{"formula": "Mg2TaN3", "case": "(100) film, about 10 Å thick ({11-20} on the underlying hexagonal axes), with Cd for the outermost Mg", "xc": "HSE06", "electron affinity [eV]": 2.9}
{"formula": "Li2CrO2F", "sg": "P-3m1", "case": "lithium-site zinc, 1 of 8 replaced", "xc": "PBEsol", "remark": "not the ground state", "theoretical widest gap near the Fermi level [eV]": 0.574, "theoretical gap between filled and empty levels [eV]": 0.000}
{"formula": "skutterudite EuFe4P12", "case": "iron-site cobalt, 1 of 8 replaced", "xc": "r2SCAN", "remark": "doubtful: it includes the strain energy of another functional's geometry", "substitution energy [eV]": -0.9}
{"formula": "Sr2CaRuO6", "sg": "Fm-3m", "xc": "OFR2", "remark": "not the ground state", "net moment [μB per atom]": 0.2}
{"formula": "In4GaAsSb4", "sg": "Imm2", "case": "neutral Sb vacancy (site 3 of 4), 30-atom cell, from the pure elements", "xc": "PET-MAD-S 1.6 (machine-learned potential)", "defect formation energy [eV]": 2.3}
{"formula": "YFe2Ga2C", "sg": "P4/mmm", "case": "yttrium-site lutetium, 1 of 4 replaced", "xc": "PBEsol", "density of states within about 0.4 eV of the Fermi level [states/eV per atom]": 0.644}
{"formula": "USi2 (uranium disilicide)", "sg": "I4_1/amd", "case": "(100)-oriented surface, film thickness 7.7 Å", "xc": "MACE-MPA-0 (machine-learned potential)", "surface energy [J/m²]": 1.6}
{"formula": "La5Sn3Cl", "sg": "P6_3/mcm", "case": "neutral nitrogen interstitial defect, 36-atom supercell, referenced to the pure elements", "xc": "PET-OMAD-S (machine-learned potential)", "defect formation energy [eV]": -1.3}
{"formula": "WMoSSe3", "sg": "Pmm2", "case": "neutral molybdenum on the selenium site (site 2 of 3), 48 atoms per supercell", "xc": "HSE06", "theoretical widest gap near the Fermi level [eV]": 1.306, "theoretical gap between filled and empty levels [eV]": 1.306, "net spin moment of the cell [μB]": 2, "largest spin moment on one atom [μB]": 1.991}
{"formula": "ZnYInGeN4", "sg": "C2", "xc": "mBJ", "reflectance at 589 nm [%]": 17.06, "refractive index at 589 nm": 2.407, "extinction coefficient at 589 nm": 0.000, "refractive index at 193 nm": 2.529, "extinction coefficient at 193 nm": 1.594}
{"formula": "CsCdTlCl6", "sg": "P312", "case": "neutral Cl vacancy, 27-atom cell, from the pure elements", "xc": "r2SCAN", "defect formation energy [eV]": 1.8}
{"formula": "Nb8In", "sg": "I4/mmm", "case": "(100)-oriented surface, film thickness 9.8 Å", "xc": "PBEsol", "work function [eV]": 4.0}